Simulation summary

clean 2×1 Si(001) with all top-layer sites occupied by arsenic, neutral Bi atom on Si's site, 2.36 nm² cell / HSE06-D3(BJ)//r²SCAN+rVV10 (remark: r2SCAN+rVV10 missed its lab check; includes a rearrangement of the surface; its electronic state is in doubt) / ΔE_seg (L9 → L3, sub-dimer-row site), <0 favourable: 0.39 eV